{"compound": "film of TiSi2 (010) (Cmcm) on rhombohedral InF3 (11-20), fit 2", "method": "r²SCAN+rVV10 with HSE06 band edges", "remark": "this method failed a lab check: a barrier's change between two metals on one substrate", "electron barrier [eV]": 0.152, "hole barrier [eV]": 6.29}
{"compound": "film of cubic TiN (100) on β-SiB3 (110)", "method": "r²SCAN+rVV10 with HSE06 band edges", "remark": "this method failed a lab check: a barrier's change between two metals on one substrate", "electron barrier [eV]": 1.36, "hole barrier [eV]": 0.826}
{"compound": "In2AsP (110)/CoSi interface", "method": "r²SCAN with HSE06 band edges", "remark": "this method failed a lab check: a barrier's change between two contacts on one III–V crystal; this method failed a lab check: a barrier's change between two nitrides or other such compounds on Si or Ge", "electron barrier [eV]": -0.0494, "hole barrier [eV]": 0.800}
{"compound": "film of face-centered cubic Au (110) on orthorhombic GdScO3 (001)", "method": "r²SCAN+rVV10 with HSE06 band edges", "remark": "this method failed a lab check: a barrier's change between two metals on one substrate; 4f levels left out", "electron barrier [eV]": 4.34, "hole barrier [eV]": 1.94}
{"compound": "InAs (001)/Y interface", "method": "r²SCAN with HSE06 band edges", "remark": "this method failed a lab check: a barrier's change between two contacts on one III–V crystal; this method failed a lab check: a barrier's change between two nitrides or other such compounds on Si or Ge", "electron barrier [eV]": -0.895, "hole barrier [eV]": 1.14}
{"compound": "TiC (100)/ML PtTe2 contact", "method": "r²SCAN+rVV10 with HSE06 band edges", "remark": "this method failed a lab check: a barrier's change between two contacts, against spectra", "electron barrier [eV]": 0.653, "hole barrier [eV]": -0.00223}
{"compound": "monolayer WS2 on TaC(100)", "method": "r²SCAN+rVV10 with HSE06 band edges", "remark": "this method failed a lab check: a barrier's change between two contacts, against spectra", "electron barrier [eV]": 0.218, "hole barrier [eV]": 1.85}
{"compound": "Pm-3n Nb3Pt(100) on Pna21 ZnSiN2(010)", "method": "r²SCAN+rVV10 with HSE06 band edges", "remark": "this method failed a lab check: a barrier's change between two metals on one substrate", "electron barrier [eV]": 1.95, "hole barrier [eV]": 2.93}
{"compound": "film of cubic Ta3Al2C (100) on trigonal CdAs2O6 (10-10)", "method": "r²SCAN+rVV10 with HSE06 band edges", "remark": "this method failed a lab check: a barrier's change between two metals on one substrate", "electron barrier [eV]": 0.193, "hole barrier [eV]": 4.03}
{"compound": "Pd (001)/Y2SiO5 (−111) (X2 oxyorthosilicate type) interface", "method": "r²SCAN+rVV10 with HSE06 band edges", "electron barrier [eV]": 3.39}
{"compound": "I4/mmm In(101) on Fddd Ag2SO4(001)", "method": "r²SCAN+rVV10 with HSE06 band edges", "remark": "this method failed a lab check: a barrier's change between two metals on one substrate", "electron barrier [eV]": 1.00, "hole barrier [eV]": 2.16}
{"compound": "film of cubic RhSi (111) on cubic HgF2 (111)", "method": "r²SCAN+rVV10 with HSE06 band edges", "remark": "this method failed a lab check: a barrier's change between two metals on one substrate", "electron barrier [eV]": 0.0607, "hole barrier [eV]": 2.42}